Simulation summary

LDA predicts that hexagonal NbAu$_{2}$ (10$\bar{1}$0) (P6/mmm) (t$_{film}$ = 12.0 Å) has an electronic DOS in a window of about ±0.2 eV centered on the Fermi energy of 0.880 states/eV per atom.
WC predicts that a (110) film of MgPd2Cu (about 11 Å thick) has an electronic DOS in a window of about ±0.2 eV centered on the Fermi energy of 0.265 states/eV per atom.
r2SCAN predicts that cubic Ni$_{4}$AgS$_{8}$ (001) (F$\bar{4}$3m) (t$_{film}$ = 9.6 Å) has an electronic DOS in a window of about ±0.2 eV centered on the Fermi energy of 0.449 states/eV per atom.
r2SCAN gives tetragonal SrRhNiSb$_{2}$ (100) (P4/nmm) (t$_{film}$ = 4.5 Å) an electronic DOS in a window of about ±0.2 eV centered on the Fermi energy of 0.850 states/eV per atom.
vdW-DF-C09 predicts that Cu3Au-type TiIr$_{3}$ has an electronic DOS in a window of about ±0.2 eV centered on the Fermi energy of 0.687 states/eV per atom and a mean Fermi speed of 4.839 10⁵ m/s.
r2SCAN predicts that a (001) film of La$_{3}$Pt$_{2}$Cu$_{4}$ (~8 Å thick ({10-11} of the parent hexagonal lattice), outermost Cu replaced by Au) has an electronic DOS in a window of about ±0.2 eV centered on the Fermi energy of 0.520 states/eV per atom.
PBEsol predicts that monoclinic Au$_{3}$Cu$_{7}$ (C2/m) has an electronic DOS in a window of about ±0.2 eV centered on the Fermi energy of 0.286 states/eV per atom, a modulus of rigidity (Hill average) of 49.54 GPa, a Young's modulus (Voigt–Reuss–Hill average) of 135.5 GPa, a polycrystalline Poisson's ratio ν (Hill average) of 0.368, a speed of sound (longitudinal, polycrystalline) of 4.250 km/s and a S-wave velocity of the polycrystalline material of 1.944 km/s.
HISS predicts that orthorhombic VW$_{5}$Mo$_{6}$ (001) (Immm) (t$_{film}$ = 6.6 Å) has an electronic DOS in a window of about ±0.2 eV centered on the Fermi energy of 0.625 states/eV per atom.